| crystal | space group | method | shear modulus [GPa] | Young's modulus [GPa] | experiment |
|---|---|---|---|---|---|
| CuGa5S8 | P-42m | r2SCAN+rVV10 | 33 | 83 | - |
| SnV2O7 | Pa-3, no. 205 | r²SCAN | 32 | 83 | - |
| La4FeIr5 | C2/m, no. 12 | r²SCAN | 23 | 66 | - |
| ThCoNiGa2 | P4/nmm | LDA | 39 | 109 | - |
| Ti2Au2N | P-3m1, no. 164 | r²SCAN | 41 | 114 | - |
| BaPb2F6 | Pnma, no. 62 | r2SCAN+U | 11 | 31 | - |
| K2SeCl4 | I4/mmm, no. 139 | r2SCAN+rVV10 | 10 | 24 | - |
| Mn4GaSe4S4 | F-43m, no. 216 | r2SCAN+rVV10 | 26 | 67 | - |
| Mo2N | C2/m | r²SCAN | 149 | 386 | Mo2N (fcc, Fm-3m): Young's modulus 401 GPa (film, nanoindentation) |
| FrPaO3 | Pm-3m, no. 221 | r²SCAN | 72 | 185 | - |
| Ba2Cd2As2S | R-3m, no. 166 | r2SCAN+rVV10 | 29 | 73 | - |
| Mn2Fe6GeAs7 | Pm | r²SCAN | 66 | 155 | - |
| Na2Ta3Ru8In2Sn5 | P4/mmm | r2SCAN+rVV10 | 54 | 141 | - |
| LiPN2 | I-42d, no. 122 | r2SCAN+rVV10 | 107 | 258 | - |
| Sr3Cd2As2Se2 | Pnnm, no. 58 | r2SCAN+rVV10 | 28 | 70 | - |
| TiNi14Si | Amm2, no. 38 | r²SCAN | 82 | 218 | - |
| Ta2Co3Rh3 | Im-3m, no. 229 | r²SCAN | 80 | 216 | - |
| Ba4Bi6O19 | I23, no. 197 | r²SCAN | 39 | 97 | - |
| TaWBC | Cmcm, no. 63 | GGA-PBEsol | 224 | 553 | - |
| Gd3O4 | P-3m1, no. 164 | r²SCAN | 38 | 104 | - |
| GdPaO4 | P4/mmm | r²SCAN | 87 | 230 | - |
| τ-Sc2Ni21B6 | - | r²SCAN | 94 | 249 | - |
| Mg3B4 | R-3m, no. 166 | r²SCAN | 79 | 192 | - |
| CaReB4 | Pbam, no. 55 | r²SCAN | 193 | 443 | - |